silanol-terminated SiO2 (α-cristobalite, (101) face) with 4.9 single ≡Si–OH sites per nm², Cl atom (in Cl3HOV; bonded to V; one of 2 alike) of the adsorbed product of the step O-H* + VOCl3 → O-VCl3(OH)*, coverage 0.61 × 10¹⁴ cm⁻² by r²SCAN+rVV10 (remark: the product may have lower forms) => bond length Cl-V 2.18 Å, height above the adsorbate-free surface's top heavy atom 1.5 Å